Simulation summary

ωB97M-V//ωB97X-D3(BJ) gives gaseous GeMe2(StBu) (name: (tert-butanethiolato)dimethylgermanium) (remark: not checked against measurements) an adiabatic IE of 5.98 eV.